Calculations on orthorhombic TiTaC (Pnma) (partner: sapphire(0001), face: (2 1 0)) with DFT (r2SCAN) yield a work of adhesion on sapphire(0001) (r2SCAN) of 2.31 J m⁻², a W<sub>ad</sub>/W<sub>coh</sub> on α-Al2O3(0001) (r2SCAN) of 0.35 and a γ<sub>int</sub> with α-Al₂O₃(0001) (r2SCAN) of 2.86 J m⁻².
Calculations on hexagonal Hf<sub>3</sub>Ti<sub>3</sub>Ge<sub>2</sub>B (P-62m) (partner: sapphire(0001)) with DFT (r2SCAN) yield a work of adhesion on sapphire(0001) (r2SCAN) of 1.46 J m⁻², a W<sub>ad</sub>/W<sub>coh</sub> on α-Al2O3(0001) (r2SCAN) of 0.30 and a γ<sub>int</sub> with α-Al₂O₃(0001) (r2SCAN) of 2.81 J m⁻².